{"compound": "monoclinic GaAl5P5As", "space_group": "Cm", "system": "-1% biaxial strain parallel to (001)", "method": "SCAN+rVV10", "energy relative to the unstrained cell [meV/atom]": 2.319, "mean in-plane stress, positive in tension [GPa]": -1.943}
{"compound": "zinc-blende CdS", "space_group": "F-43m", "system": "under uniaxial strain of -0.5% in the [001] direction", "method": "HSE06", "calculated band gap [eV]": 1.89, "experimental value": "unstrained CdS (β, zincblende, F-43m): band gap 2.5 eV"}
{"compound": "rhombohedral In4GaN4Sb", "space_group": "R3m", "method": "HSE06", "volume [Å³/atom]": 17.9}
{"compound": "hexagonal LaHI2", "space_group": "P6_3/mmc", "method": "optB88-vdW", "bulk modulus [GPa]": 24}
{"compound": "hexagonal PbCdSSe", "space_group": "P6_3mc", "method": "HSE06", "calculated band gap [eV]": 1.92}
{"compound": "fluorite-type AuIn2", "system": "under uniaxial strain of +1.5% in the [110] direction", "method": "SOGGA11", "density of states within about 0.2 eV of the Fermi level [states/eV per atom]": 0.334, "mean Fermi velocity [10⁵ m/s]": 11.93, "energy relative to the unstrained cell [meV/atom]": 0.653, "uniaxial stress, positive in tension [GPa]": 0.822}
{"compound": "orthorhombic CrNbC2", "space_group": "Pmm2", "method": "MACE-MPA-0 (machine-learned potential)", "formation energy [eV/atom]": -0.02}
{"compound": "rhombohedral Na4ZnAs2", "space_group": "R-3m", "method": "SCAN", "remark": "doubtful: it includes the strain energy of another functional's geometry", "formation energy [eV/atom]": -0.51}
{"compound": "tetragonal BaZn3", "space_group": "P4/mmm", "method": "PET-OMat-S (machine-learned potential)", "formation energy [eV/atom]": 0.01}
{"compound": "orthorhombic RuIr2Zn6Pd3", "space_group": "Cmmm", "method": "r2SCAN", "formation energy [eV/atom]": -0.36}
{"compound": "monoclinic TeS2", "space_group": "C2", "system": "sheared by +6.75% between the [001] and [010] axes", "method": "HSE06+D3", "lowest optical phonon at the zone centre (negative if imaginary) [cm⁻¹]": 106.6}
{"compound": "Zn2GeSiSbP3", "space_group": "P1", "method": "PBEsol", "hole mass (harmonic mean over directions) [m_e]": 0.200, "shear modulus (Hill average) [GPa]": 45.34, "Young's modulus (Hill average) [GPa]": 113.6, "Poisson's ratio (Hill average)": 0.253, "longitudinal speed of sound in a polycrystal [km/s]": 5.579}
{"compound": "trigonal SnGeSiO6", "space_group": "P312", "system": "-3% biaxial strain parallel to (0001)", "method": "HSE06", "volume [Å³/atom]": 9.2}
{"compound": "orthorhombic Mg2SnTe3", "space_group": "Immm", "method": "PBEsol", "volume [Å³/atom]": 27.8}
{"compound": "BaPd2Sn2", "space_group": "P-1", "method": "LDA", "density of states within about 0.4 eV of the Fermi level [states/eV per atom]": 0.519}
{"compound": "wurtzite SiGe", "system": "-2.4% biaxial strain parallel to (0001)", "method": "r2SCAN", "strain normal to the (0001) plane [%]": 0.696}
{"compound": "tetragonal InAl4Sb5", "space_group": "I-4", "system": "cell parameters taken from GaAl4Sb5", "method": "PBEsol", "remark": "without LO-TO splitting", "highest zone-center phonon frequency [cm-1]": 322}
{"compound": "orthorhombic Mn2Fe2In3Ga", "space_group": "Fmmm", "method": "SevenNet-l3i5 (machine-learned potential)", "remark": "not the ground state; doubtful: it relaxed to a cell whose proportions differ from the given one's by over 8%", "bulk modulus [GPa]": 106}
{"compound": "rhombohedral In3Al2AsSb4", "space_group": "R3m", "method": "r2SCAN", "remark": "without LO-TO splitting", "highest zone-center phonon frequency [cm-1]": 348}
{"compound": "orthorhombic HfSeH2", "space_group": "Pmn2_1", "system": "under uniaxial strain of -1% in the [100] direction", "method": "LDA", "remark": "doubtful: the gap is so narrow that the bands may be crossed or inverted", "calculated smallest direct gap [eV]": 0.288}
{"compound": "hexagonal Ru5Ni", "space_group": "P-6m2", "method": "HSE06", "density of states within about 0.2 eV of the Fermi level [states/eV per atom]": 0.675, "shear modulus (Hill average) [GPa]": 182.7, "Young's modulus (Hill average) [GPa]": 462.5, "elastic constant C11 [GPa]": 597.5, "elastic constant C12 [GPa]": 208.5, "elastic constant C13 [GPa]": 178.9}
{"compound": "trigonal Al4P3As", "space_group": "P3m1", "method": "PBEsol", "transverse speed of sound in a polycrystal [km/s]": 3.952, "elastic Debye temperature [K]": 474.8}
{"compound": "cubic Ca6InGaO2", "space_group": "Fm-3m", "system": "at a pressure of 2 GPa", "method": "PBEsol", "density of states within about 0.2 eV of the Fermi level [states/eV per atom]": 0.743}
{"compound": "tetragonal HfAlC2", "space_group": "P4/mmm", "method": "HSE06", "remark": "doubtful: it includes the strain energy of another functional's geometry", "formation energy [eV/atom]": -0.07}